DFT results

Within LDA, the (010) surface of Pt3S2Se4 (Cm) (5.6 Å film) is found to have a work function of 5.65 eV. Within r²SCAN, a (1 1 0)-oriented tetragonal IrLaP surface (No. 109) (4.4 Å film) is found to have a work function of 2.83 eV. a (1 1 0)-oriented tetragonal TiZr₂N₃ surface (No. 139) (6.8 Å film) was studied in GGA-PBE, where its work function equals 2.42 eV. Within HSE, the (110) surface of RuGe (Pm-3m) (12.7 Å film) (remark: doubtful: the k-mesh, or the interpolation on it, may be too coarse) is found to have a work function of 4.97 eV. A (0001) film of In₄Li₅ (about 9 Å thick ({111} on the underlying cubic axes), with Zn for the outermost Li) was studied in LDA, where its work function equals 4.57 eV. a (1 1 0)-oriented B2 TiRu surface (No. 221) (12.9 Å film) was studied in GGA-PBEsol, where its work function equals 4.52 eV. a (1 0 0)-oriented D022 Pd₃Nb surface (No. 139) (7.9 Å film) was studied in GGA-PBEsol, where its work function equals 4.56 eV. a (11-20)-oriented rhombohedral TaScC₂ surface (No. 166) (9.5 Å film) was studied in GGA-PBE, where its work function equals 3.62 eV. Within r²SCAN, the (100) surface of BaAl4 (I4/mmm) (6.8 Å film) is found to have a work function of 3.65 eV. Within GGA-PBEsol, the V_{S}[0] defect (next to 2 Hf and 1 Zr) in a sheet of ZrHf₂S₃Se₃ (27-atom cell) is found to have a work function of 4.95 eV. a (0 0 1)-oriented orthorhombic GaAu surface (No. 62) (6.3 Å film) was studied in GGA-PBEsol, where its work function equals 4.12 eV. a (1 0 1)-oriented tetragonal Cu₆Sr₂P₅ surface (No. 139) (12.2 Å film) was studied in r2SCAN+D4+SOC, where its work function equals 4.00 eV.